Compound	Space group	Case	Method	Bi–P nearest-neighbour bond length for charge +2 [Å]	Bi dopant offset from the lattice site at q = +2 [Å]	Bi–P nearest-neighbour bond length for charge +1 [Å]	Bi dopant offset from the lattice site at q = +1 [Å]	Bi–P nearest-neighbour bond length for charge 0 [Å]	Bi dopant offset from the lattice site at q = 0 [Å]
zinc-blende boron phosphide	-	Bi-on-B substitution (BiB)	r²SCAN	2.37	0.09	2.41	0.13	2.42	0.36
InAl3P4	P-43m	Bi on In's site, an ordered alloy	DD-RSH-CAM	2.58	0.00	2.65	0.01	2.70	0.01